free-standing (101) slab of tetragonal (P42/nmc) ZrO2 with 6 cation layers, indexed on a 3.6 × 3.6 × 5.2 Å cell, bare, doped with 1 Hf for Zr per 45 Å² cell, dopants in the second cation layer / PBEsol on r2SCAN+rVV10 geometries (remark: the same calculation in r2SCAN+rVV10 missed its lab check) / segregation energy from the film's middle (negative if favorable): -0.008 eV per Hf